DFT results

formula & symmetry & system & theory & remark & calculated bandgap [eV] & observed \\
\hline
BiSbTe3 & R3m & - & DFT-PBEsol & doubtful: the gap is so narrow that the bands may be crossed or inverted & 0.0 & - \\
ErZn5 & P6/mmm & - & DFT-PBE & - & 0.0 & - \\
TiSi (titanium monosilicide) & Cmmm & uniaxial strain ε = -1% along [100] & rSCAN & - & 0.0 & unstrained TiSi (Pnma): band gap = 0 eV (metallic, no gap) \\
O$_6$Si$_2$Ti & C222 & - & mBJ & - & 4.9 & - \\